Calculated properties

Formula & Symmetry & Case & Functional & Remark & Result \\
\hline
Hf$_{0.75}$Zr$_{0.25}$O$_2$ with the monoclinic P21/c structure, Mg acceptors on 3.12% of the cation sublattice, O-site vacancies (1.56%) providing charge compensation & - & fully relaxed Hf$_{23}$Zr$_8$MgO$_{63}$ supercell, one special quasi-random structure & r2SCAN & not checked against measurements & energy relative to the polar Pca21 phase -57.2 meV per formula unit \\
hydroxylated α-Al$_2$O$_3$ (0001) facet with bridge-bonded OH at a surface concentration of 15.3/nm² & - & O atom (in a molecule with no bond to the surface; bonded to H and C; donating an H bond to O) of intact adsorbed tBuCOOH, adsorption density 0.73 nm⁻² & PBEsol ΔSCF on r²SCAN+rVV10 geometries & not checked against measurements & core-level O 1s binding-energy shift (relative to O bonded to H and C in gaseous tBuCOOH) -2.48 eV \\
bromellite (BeO) & - & As$_\text{O}$ center, charge state q = 0, spin S = 1/2 & PBEsol (partly with r²SCAN force constants) + T-matrix & not checked against measurements; leaves out scattering by the defect's spin or reorientation; from a small supercell, whose images affect the defect strongly; rough, as an atom is too loosely held to be harmonic & lowest resonant phonon-scattering frequency (sharp or broad, from the scattering phase shifts) 1.7 THz \\
TiAlN$_2$ & I4$_1$/amd & Sb$_\text{i}$ migration, alloy with an ordered atomic arrangement & RPBE on r²SCAN geometries & not checked against measurements & migration barrier (along [100]) 2.36 eV; migration barrier (within the (001) plane) 2.58 eV; migration barrier (in all three dimensions) 2.79 eV; solution energy at the highest saddle (against bulk Sb) 15.68 eV; energy of the true interstitial above the lowest form, where it takes a host atom's site 1.28 eV; migration barrier as a true interstitial, never resting on a host atom's site 1.08 eV \\
HfZrO$_4$ & Pc & V$_\text{O}$–La$_\text{Hf}$ pair, polar orthorhombic phase, Hf and Zr in alternate (001) planes, charge 0, spin 1/2, on the O site with 2 Hf and 1 Zr at a mean 2.11 Å, about C1 symmetry, nucleus: O with 2 Hf at 2.03 to 2.24 Å and 1 Zr at 2.15 Å, 4.02 Å from the atom with the most spin & DD-PBE0 on HSE06 geometries & - & isotropic ¹⁷O hyperfine coupling a -7.40 MHz; axial ¹⁷O hyperfine coupling b (A∥ = a + 2b) -1.99 MHz; quadrupole coupling eQVzz/h of ¹⁷O 1.62 MHz; net spin on the atom (in its Voronoi cell) 0.035 electrons \\
(0001)-oriented wurtzite-type Al$_{0.75}$Y$_{0.25}$N between Zr(0001) electrodes at zero bias & - & 8 cation planes, ordered zigzag-chain alloy, hcp Zr strained to match the film, single-domain, plane count beginning at the interface the polarization points away from & r²SCAN+rVV10 & not checked against measurements; an interface reacted & density of states at the Fermi level in cation plane 1 0.11 per eV per cation; density of states at the Fermi level in cation plane 2 0.0088 per eV per cation; density of states at the Fermi level in cation plane 3 0.0013 per eV per cation; density of states at the Fermi level in cation plane 4 0.00013 per eV per cation; density of states at the Fermi level in cation plane 5 0.00012 per eV per cation; density of states at the Fermi level in cation plane 6 0.00080 per eV per cation \\
bare Ge(100) p(2×2) surface with tilted dimers & - & surface Ge atom (bonded to 3 Ge, and to Cl of the adsorbate; 0.5 Å below the adsorbate-free surface's top heavy atom) beside reacted SiH3Cl (split into SiH3 (on Ge) and Cl (on Ge)), adsorption density 0.78 nm⁻² & PBEsol ΔSCF on r²SCAN+rVV10 geometries & its lab check passed, but had no case like this; a 3p hole stands in for the 3d one; other products may be lower & core-level Ge 3d5/2 binding energy (from the vacuum level of the adsorbate-free surface, calibrated to one measured line) 34.23 eV; core-level Ge 3d5/2 binding-energy shift (relative to the substrate's own line) 0.41 eV \\
TiAl & P4/mmm & free-standing wire, 0.93 nm across and running along [110],, Miller indices of the 4-atom cell, 12 atoms per periodic unit, composition Al$_6$Ti$_6$ & PBEsol on rescaled r²SCAN geometries & a lower magnetic state may have been missed & largest atomic magnetic moment 0.79 μB; lowest atomic magnetic moment (negative if opposed to the largest) -0.79 μB; net sum of the atomic magnetic moments (per 12-atom cell) 0.00 μB \\
4-layer GaSe with AbbA BccB CbbC BccB stacking & - & anion positions in capital letters, lowest atomic plane first & optB86b-vdW & not checked against measurements & lattice constant (fixed at the lone layer's) 3.773 Å; electrostatic potential step (vacuum above minus below) -23.9 mV; out-of-plane 2D polarization (positive upward) -0.212 pC/m \\
amorphous In-Ga-Zn oxide (In:Ga:Zn = 2:1:3) & - & O atom (bonded to 3 In and 1 Zn at 2.05 to 2.24 Å), defect-free, quenched sample 5 & r2SCAN & such values missed their lab check; a learned potential made the glass & quadrupole coupling C_Q of ¹⁷O -2.17 MHz; field-gradient asymmetry η 0.57 \\
amorphous Ga-Zn-O with Ga:Zn = 2:1 & - & Ga atom (bonded to 4 O; 3.70 Å from the defect) at interstitial H (charge -1; as H on metal; nearest metals Zn at 1.6 Å, Ga at 1.9 Å, Ga at 2.9 Å, Ga at 2.9 Å and Ga at 3.0 Å) & HSE06 on r²SCAN geometries & such values missed their lab check; a learned potential made the glass; usually not the lowest form at this charge & quadrupole coupling C_Q of ⁷¹Ga 14.6 MHz \\
AlF$_3$/α-AlF$_3$(01$\bar{1}$2) with one AlF$_3$ unit added & - & ligand transfer F* + NbCl5 → Cl* + NbFCl4, which hands Cl to the added Al atom (originally bonded to 5 F), 1.92 nm² supercell & ωB97M-V//r²SCAN+rVV10 & not checked against measurements & energy of the most strongly bound state found (relative to the separated reactants) -1.95 eV; reaction energy (from the most strongly bound state found to the separated products) 1.95 eV \\
SiH(CH$_3$)$_3$* → SiH(CH$_3$)$_2$* + CH$_3$* on Mo(110) precovered with 10.7 F atoms/nm² & - & supercell area of 1.12 nm² & rev-vdW-DF2 & this method missed its lab check on clean surfaces' barriers; the layer has a lower arrangement that the search missed; the layer rearranges into a higher form than its reference, and a lower one may exist; only an estimate, as no saddle converged; the clean surface's value is doubtful & energy of the transition state less that on the clean surface, both relative to the gas 0.07 eV \\
Hf–O bond cleavage in Hf(OH)$_3$-OHf(OH)$_3$ (a cluster model of HfO$_2$) by OH⁻ in aqueous solution & - & 6 additional explicit water molecules, 1 M etchant, hydrolysis & LC-ωPBE-D3(BJ)/SMD//B3LYP-D4 & this method missed its lab check; the change with temperature is unreliable; the metal has fewer neighbors than in many solids, so may react far more easily than its film; the metal may hold too few waters; ωB97M-V's barriers on metals are below measured ones; forms with a further bridge, which can be much lower, were left out & log10 of the Eyring rate per bond in s⁻¹ (80 °C, 1 mol/L of etchant) 4.9 \\
reaction cyclo[CCHCHCHCH]* → CHCHCHCHC* on Al/Cu-terminated θ-CuAl2(101) & - & - & rev-vdW-DF2 & - & C-C distance in the transition state (breaking bond) 2.17 Å; magnitude of the transition state's imaginary frequency (rigid slab) 296 cm-1; net Bader charge on the adsorbate in the transition state -1.73 e; zero-point correction to the forward barrier -0.09 eV \\
Ni(CH2CHCH) adsorbed on Al-terminated NiAl(100) & - & - & optB88-vdW//rev-vdW-DF2 & the same calculation in rev-vdW-DF2 missed its lab check & formation energy (against Ni(s), CH4(g) and H2(g)) 1.57 eV \\
the reaction HCOOH* → COOH* + H* on Ru(10-15) precovered with 1.8 (EtCp) per nm² & - & 1.69 nm² cell & RPBE//rev-vdW-DF2 & any barrier to entering the layer is left out; the saddle is mainly another motion than the bond's breaking & energy of the transition state relative to the gas-phase reactant -0.26 eV \\
(001) surface of SnF$_4$ & - & ligand transfer F* + AlCl(CH3)2 → CH3* + AlFCl(CH3), which hands CH3 to a top Sn atom (originally bonded to 6 F), 1.65 nm² supercell & r²SCAN+rVV10 & - & Bader charge of the reacting Sn atom at the transition state 2.82 e; Bader charge of the reacting F atom at the transition state -0.79 e; Bader charge of the reacting Al atom at the transition state 2.44 e; Bader charge of the reacting C atom at the transition state -0.73 e \\
α-cristobalite SiO2(101) with 4.9 single silanols per nm² & - & gain peak (mostly the bend of OH bonded to Hf and Si) in the infrared difference spectrum (after less before, reacting groups only, field normal to the surface, 20 cm-1 line width) of the step O-HfBr3* + H2S → O-HfBr2(SH)* + HBr (earlier: HfBr4 binds at O-H and loses Br as HBr), 1.6 nm² cell & r²SCAN+rVV10 & not checked against measurements; the product may have lower forms & infrared intensity gained (per cell, as that of one line of the same height) 140 km/mol \\
Li and Ta co-doped wurtzite AlN (4.17% and 4.17% of cation sites, respectively) & - & fully relaxed, one Al$_{44}$Li$_2$Ta$_2$N$_{48}$ SQS, uniform switching through the layered hexagonal (P6_3/mmc) structure & r²SCAN+rVV10 & - & mean travel of the anions relative to the cations 1.155 Å; effective charge of an anion over its travel -2.98 e \\
the aqueous reaction HOCl + H14Si9 (SMILES [SiH2]1[SiH]2[SiH2][SiH]3[SiH2][SiH]1[SiH2][SiH]3[SiH2]2) → HCl + H14OSi9 (SMILES O[Si]12[SiH2][SiH]3[SiH2][SiH]([SiH2][SiH]1[SiH2]3)[SiH2]2) & - & undissociated molecules at 1 mol/L in pure water, no explicit solvent & LC-ωPBE-D3(BJ)/SMD//B3LYP-D4 & checked against only a few measurements & Gibbs energy of reaction at 25 °C -314.3 kJ/mol \\
intermediate of the gas-phase ligand exchange Ir(Me-amd)(CO)2 + SiH3N(CH3)2 → Ir(N(CH3)2)(CO)2 + SiH3N(C(CH3)(NCH3))(CH3) & - & singlet, with both the old and the new bonds; Me-amd: N,N'-dimethylacetamidinate & ωB97X-D3(BJ) & - & Ir-N distance (bond that the reaction breaks) 2.09 Å; Ir-N Mayer bond order (bond that the reaction breaks) 0.45; Si-N distance (bond that the reaction breaks) 2.00 Å; Si-N Mayer bond order (bond that the reaction breaks) 0.62; Ir-N distance (bond that the reaction forms) 2.11 Å; Ir-N Mayer bond order (bond that the reaction forms) 0.44 \\
O vacancy holding one H in amorphous In-Sn oxide (In:Sn = 1:1) & - & +1 charge state, H coordinated to one Sn (1.79 Å) and two In (1.92, 2.38 Å), nearest O 2.57 Å from H & r2SCAN & a learned potential made the glass; this method's wavenumbers just missed their lab check & highest harmonic wavenumber of H 1762 cm-1; Bader charge of H -0.45 e \\
amorphous indium gallium zinc oxide with an atomic ratio of In:Ga:Zn = 10:1:1 & - & O atom (bonded to 4 In; 3.41 Å from the defect) (the higher in coupling of 2 such) at an O vacancy (charge +2; the missing O was bonded to 2 In and 1 Zn; nearest metals Zn at 2.2 Å, In at 2.3 Å, In at 2.9 Å, Ga at 3.0 Å and In at 3.6 Å) & HSE06 on r²SCAN geometries & such values missed their lab check; a learned potential made the glass & quadrupole coupling C_Q of ¹⁷O 3.14 MHz \\